Computed values

In the lab, unstrained ZnO (wurtzite, P63mc) shows a hole mass of 0.59 m_e (single value).
Q: What does r²SCAN give for zincite (ZnO) (+0.75% biaxial strain in the (0001) plane)?
A: The orientationally averaged effective hole mass (harmonic average) is 0.565 m_0, the energy relative to the unstrained structure is 0.926 meV per atom and the average in-plane stress (σxx + σyy)/2 (tensile > 0) is 1.690 GPa.

Task: estimate the r²SCAN result for CsCl-type LiAg (+2% biaxial strain in the (110) plane) (remark: without LO-TO splitting).
Answer: ω_max(Γ) 333 1/cm